First-principles data

crystal; system; theory; remark; out-of-plane IR intensity per cell [km/mol]
OH-terminated amorphous SiO2 (4.1 OH nm⁻²); "band of the bend of CH bonded to two C and Ru (mixed with the C-C stretch of CH bonded to two C and Ru; the 2nd highest in wavenumber of 3 such; 3 modes per cell) at the reacting site before the step O-H* + O-Ru(EtCp)* → (O)2Ru* + EtCpH (earlier: Ru(EtCp)(dmpd) binds at O-H and loses dmpd as Hdmpd; dmpd = 2,4-dimethylpentadienyl), 1.5 nm² cell"; r2SCAN+rVV10; "not checked against measurements; one small patch, and a learned potential made the glass"; 29